compound, space group, case, method, remark, result
Al3 Cr1 (0001) surface, No. 194, 6.8 Å slab, LDA, -, density of states within about 0.2 eV of the Fermi level 0.612 states/eV per atom; spin polarisation near the Fermi level 39.74 %; largest spin moment on one atom 1.785 μB; magnetocrystalline anisotropy (positive for an easy axis) 0.023 meV/atom; magnetocrystalline anisotropy per area of the film (positive for an easy axis) 0.175 mJ/m²; orbital moment of the most magnetic element -0.002 μB
TaNbMoP3, Cm, "(010) surface, 8.2 Å film", GGA-PBEsol, -, density of states within about 0.2 eV of the Fermi level 0.718 states/eV per atom
Al1 Au1 Hf1 Ni1 (10-10) surface, No. 164, 3.7 Å slab, TM, -, density of states within about 0.2 eV of the Fermi level 0.810 states/eV per atom
Zr2ZnN, R-3m, "(11-20) surface, 8.1 Å film", r2SCAN+SOC, -, density of states within about 0.2 eV of the Fermi level 0.572 states/eV per atom
In2 Ni6 Sb1 Sn1 (11-20) surface, No. 187, 6.2 Å slab, GGA-PBEsol, -, density of states within about 0.2 eV of the Fermi level 0.719 states/eV per atom
Rh1 Ti3 (0 0 1) surface, No. 63, 4.4 Å slab, r²SCAN, -, density of states within about 0.2 eV of the Fermi level 1.406 states/eV per atom
Co1 Hf1 Si3, No. 65, -, HISS, -, density of states within about 0.2 eV of the Fermi level 0.191 states/eV per atom
Pd2 Pt8 Rh1 (1 0 0) surface, No. 12, 6.8 Å slab, WC, -, density of states within about 0.2 eV of the Fermi level 1.780 states/eV per atom
MoMnIrSi, F-43m, -, r²SCAN, doubtful, density of states within about 0.2 eV of the Fermi level 0.280 states/eV per atom; mean Fermi velocity 3.522 10⁵ m/s; spin polarisation near the Fermi level 67.33 %; largest spin moment on one atom 3.088 μB
Sr2IrN2, I4/mmm, "(001) surface, 12.4 Å film", GGA-PBEsol, -, density of states within about 0.2 eV of the Fermi level 0.679 states/eV per atom
Au4 In3 Sb3, No. 156, -, r²SCAN, -, density of states within about 0.2 eV of the Fermi level 0.369 states/eV per atom
Ga1 In4 Te5, No. 71, -, r2SCAN+SOC, doubtful, density of states within about 0.2 eV of the Fermi level 0.446 states/eV per atom
Se3 Te5 Zr4, No. 6, "two-dimensional crystal, 1-layer slab", r2SCAN+D3(BJ), -, density of states within about 0.2 eV of the Fermi level 0.143 states/eV per atom
In2 La3 (0 1 0) surface, No. 71, 3.7 Å slab, HSE06, -, density of states within about 0.2 eV of the Fermi level 1.018 states/eV per atom
Al2 Cu1 Pt3 (1 1 0) surface, No. 123, 4.0 Å slab, TASK, doubtful, density of states within about 0.2 eV of the Fermi level 0.274 states/eV per atom
Ag1 Pt3 (11-20) surface, No. 166, 5.5 Å slab, r2SCAN+SOC, -, density of states within about 0.2 eV of the Fermi level 1.254 states/eV per atom
Ag1 Al4 Cu1, No. 156, -, MVS, doubtful, density of states within about 0.2 eV of the Fermi level 0.312 states/eV per atom
Mg1 Ni2 Zr1 (0 1 0) surface, No. 38, 8.4 Å slab, r²SCAN, -, density of states within about 0.2 eV of the Fermi level 0.759 states/eV per atom
ZrTiAg, I4mm, "(110) surface, 8.7 Å film", HSE06, -, density of states within about 0.2 eV of the Fermi level 1.034 states/eV per atom
As1 C1 Cr3 (1 1 0) surface, No. 63, 5.6 Å slab, HSE06, not the ground state, density of states within about 0.2 eV of the Fermi level 0.061 states/eV per atom; spin polarisation near the Fermi level 59.41 %; largest spin moment on one atom 3.241 μB
La4 Pt4 Sr1 (1 0 0) surface, No. 87, 4.8 Å slab, r²SCAN, -, density of states within about 0.2 eV of the Fermi level 0.727 states/eV per atom
Sc2SbTe, R-3m, "(11-20) surface, 8.2 Å film", HISS, -, density of states within about 0.2 eV of the Fermi level 0.609 states/eV per atom
BaSrMgPd, R3m, "(11-20) surface, 9.1 Å film", r²SCAN, -, density of states within about 0.2 eV of the Fermi level 0.636 states/eV per atom
Pd3S2, R32, "(0001) surface, 10.3 Å film", r²SCAN, -, density of states within about 0.2 eV of the Fermi level 0.512 states/eV per atom
Ir1 Ru1 (10-10) surface, No. 164, 4.7 Å slab, r2SCAN+rVV10, -, density of states within about 0.2 eV of the Fermi level 1.020 states/eV per atom
TaAlSi, -, "(0001) film, about 11 Å thick, with Ge for the outermost Al", HSE06, -, density of states within about 0.2 eV of the Fermi level 0.292 states/eV per atom
In3 Sc2 (1 0 0) surface, No. 83, 3.5 Å slab, LDA, doubtful, density of states within about 0.2 eV of the Fermi level 1.143 states/eV per atom
Mo1 S3 Se1 Sn1, No. 12, "two-dimensional crystal, 2 layers thick", HSE06, -, density of states within about 0.2 eV of the Fermi level 0.228 states/eV per atom
Ca1 Ir2 Sn2, No. 129, -, LDA, -, density of states within about 0.2 eV of the Fermi level 0.471 states/eV per atom
Ag2 In1 Y1, -, "film, in (110) orientation,, with a thickness of about 10 Å", GGA-PBEsol, -, density of states within about 0.2 eV of the Fermi level 0.586 states/eV per atom
Ag4 In1 Sc5 (1 1 0) surface, No. 123, 9.6 Å slab, HSE06, -, density of states within about 0.2 eV of the Fermi level 0.667 states/eV per atom
B1 Rh6 Zn5 (0 0 1) surface, No. 71, 12.2 Å slab, HISS, -, density of states within about 0.2 eV of the Fermi level 0.324 states/eV per atom